DFT results

When Sb incorporated on the Si sublattice (Sb_Si) (next to 3 C and 1 Si) in rhombohedral Ge3Si3C2 (R3m) (1 of 12 replaced) is calculated with PW91 (remark: doubtful: it includes the strain energy of another functional's geometry), the substitution energy is 1.07 eV.
We ran DFT (PBEsol) on As incorporated on the Sb sublattice (As_Sb) in Cr3Si-type Nb3Sb (1 of 8 replaced) and found that its substitution energy is -0.18 eV.